DFT results

| crystal | symmetry | system | method | remark | result | lab value |
|---|---|---|---|---|---|---|
| tungsten phosphide | P-6m2 | - | CHGNet 0.3.0 (machine-learned potential) | without LO-TO splitting | highest-frequency Γ mode without LO–TO splitting 258 cm^-1 | - |
| ordered BiIn₀.₅Ga₀.₅O₃ | P-3m1 | - | SevenNet-l3i5 (machine-learned potential) | without LO-TO splitting | highest-frequency Γ mode without LO–TO splitting 514 cm^-1 | - |
| Cs₂BaV₄O₁₂ | P4/mmm | - | PBE+U | doubtful | CBM effective mass 2.82 mₑ | - |
| MgSO4 | Cmcm | -1.5% biaxial strain in the (001) plane, other dimensions held | LAK | - | CBM effective mass 0.48 mₑ | - |
| WMoO6 | Amm2 | +1.12% shear strain between [010] and [001] | vdW-DF-C09 | doubtful | hole conductivity effective mass (directional harmonic mean) 1.579 mₑ | - |
| FePtPdNi | Pmmm | -1.2% biaxial strain in the (001) plane | DFT-PBE | - | cell length a 3.629 angstrom; unit-cell parameter b 3.797 angstrom; lattice constant c 3.920 angstrom; calculated density 12.79 g/cm^3; average nearest-neighbor distance 2.626 angstrom; distance from palladium to the closest atom in its first coordination shell 2.626 angstrom | - |
| indium monotelluride | C2/m | - | DFT (LDA) | doubtful | G_Hill 16.84 GPa; E_VRH 42.50 GPa; νH 0.262 | - |
| Y₂Sc₂InN₅ | I4mm | +2% biaxial strain in the (001) plane | DFT-PBEsol | - | calculated bandgap 0.25 eV | - |
| ordered Ba₀.₅Sr₀.₅TiO₃ | Amm2 | at 4 GPa | DFT-r2SCAN | doubtful | hole conductivity effective mass (directional harmonic mean) 1.179 mₑ | - |
| TaRuRhCo | Pmmm | +1.5% uniaxial strain along [010] | DFT-PBEsol | - | frequency of the lowest Γ-point optical mode (negative values denote imaginary frequencies) 131.0 cm^-1 | - |
| Si7C | P-43m | - | GFN1-xTB (tight binding) | - | density of states N(E) averaged over approximately EF ± 0.2 eV 0.201 states/eV per atom | - |
| Hf₅C₂N₃ | C2/m | -3% biaxial strain in the (001) plane | DFT-PBE | - | atomic volume 11.5 Å^3/atom | - |
| IrPt₃GeSi₃ | R3 | at 4.5 GPa | DFT-PBEsol | - | atomic volume 14.3 Å^3/atom | - |
| S | P3121 | +0.75% biaxial strain in the (0001) plane | PBE+D3(BJ) | - | E(ε) − E(0) 0.018 meV per atom; direction-averaged in-plane stress σip (positive for tension) 0.128 GPa | - |
| Y₃In₂N₅ | R-3m | - | PET-OMat-S (machine-learned potential) | - | frequency of the lowest Γ-point optical mode (negative values denote imaginary frequencies) 69.43 cm^-1 | - |
| Mg₂LaTe₃F | P-6m2 | +2.4% biaxial strain in the (0001) plane | PBE0@PBE | - | calculated lowest direct bandgap 3.187 eV | - |
| germanium | I4/mmm | - | DFT-PBEsol | - | calculated density 4.981 g/cm^3; average nearest-neighbor distance 2.448 angstrom; cell length a 6.947 angstrom; lattice constant c 4.013 angstrom; mean distance d_avg of the 4 nearest atoms from the Ge site 2.465 angstrom | Ge (diamond, Fd-3m): density = 5.35 g/cm³ (293 K) |
| Si2GeO6 | C2 | - | DFT-PBE | - | atomic volume 13.7 Å^3/atom | - |
| titanium tetrachloride | P2/c | on the lattice of HfCl4 | PBE+D3(BJ) | doubtful | hole conductivity effective mass (directional harmonic mean) 3.194 mₑ | - |
| HfTiN2 | P-6m2 | - | revPBE | doubtful: it includes the strain energy of another functional's geometry | E_f -1.66 eV atom⁻¹ | - |
| Li4In3GaSe8 | R3m | - | HSE06@PBE | - | calculated bandgap 0.93 eV | - |
| Cs₂Zn₃ZrF₁₂ | R-3m | +1.2% biaxial strain in the (0001) plane | DFT-r2SCAN | - | E(ε) − E(0) 1.245 meV per atom; direction-averaged in-plane stress σip (positive for tension) 1.208 GPa | - |
| Sc₃AlIn₂N₆ | P31m | - | DFT-PBEsol | - | frequency of the lowest Γ-point optical mode (negative values denote imaginary frequencies) 128.1 cm^-1; ⟨ε∞⟩ 6.621; directionally averaged long-wavelength refractive index 2.573 | - |
| BaSnHfZrO₆ | R3m | - | DFT-PBE | - | CBM effective mass 0.81 mₑ | - |
| TaSn | P6₃mc | - | DFT-PBEsol | - | atomic volume 23.6 Å^3/atom | - |
| GaAlNSb | Pmm2 | - | DFT-PBEsol | - | calculated density 5.312 g/cm^3; average nearest-neighbor distance 2.134 angstrom; cell length a 3.257 angstrom; unit-cell parameter b 3.946 angstrom; lattice constant c 5.654 angstrom; mean distance d_avg of the 4 nearest atoms from the Sb site 2.687 angstrom | - |
| lanthanum dititanate | Cmc2₁ | +2.4% shear strain between [010] and [100] | r2SCAN+SOC | doubtful | hole conductivity effective mass (directional harmonic mean) 3.537 mₑ | - |
| MnRuCo₂Pt₂Ni₂ | P4/mmm | -1.2% biaxial strain in the (001) plane | DFT-r2SCAN | - | density of states N(E) averaged over approximately EF ± 0.4 eV 0.743 states/eV per atom; spin polarization P close to the Fermi level -15.65 %; largest on-site spin moment 3.675 μ_B; E(ε) − E(0) 2.909 meV per atom; direction-averaged in-plane stress σip (positive for tension) -3.143 GPa | - |
| cubic double perovskite Sr₂GaSbO₆ | - | - | DFT-PBEsol | - | CBM effective mass 0.20 mₑ | - |
| wurtzite aluminum nitride | - | - | DFT-PBEsol | - | relative energy vs. the sphalerite-type polymorph -21.75 meV per atom | - |
| HfZrTi₂NbN₅ | Imm2 | -1% uniaxial strain along [010] | DFT-PBEsol | - | atomic volume 10.4 Å^3/atom | - |
| ordered AlAs₀.₅Sb₀.₅ | P3m1 | -1% biaxial strain in the (0001) plane | DFT-PBEsol | - | E(ε) − E(0) 2.200 meV per atom; direction-averaged in-plane stress σip (positive for tension) -1.380 GPa | - |